Simulation summary

## the reaction O2* → 2 O* on Ru(0001) precovered with 1.3 dmbd per nm², 1.59 nm² cell, dmbd: 2,3-dimethylbutadiene
harmonic transition-state theory on optB88-vdW//rev-vdW-DF2 results
remark: the same calculation in rev-vdW-DF2 missed its lab check on clean surfaces' barriers; any barrier to entering the layer is left out
common logarithm of the reaction probability per surface collision from the gas phase at 300 °C, layer blocking not included: 0.0

## reaction MoCp(CO)2(NO)* → MoCp(CO)(NO)* + CO* on Mo(110) precovered with 1.7 (Cp) per nm², 1.75 nm² surface supercell
harmonic transition-state theory on optB88-vdW//rev-vdW-DF2 results
remark: the same calculation in rev-vdW-DF2 missed its lab check on clean surfaces' barriers; may be too fast, as any rise to the separated fragments isn't counted
common logarithm of the reaction probability per surface collision from the gas phase at 300 °C, layer blocking not included: 0.0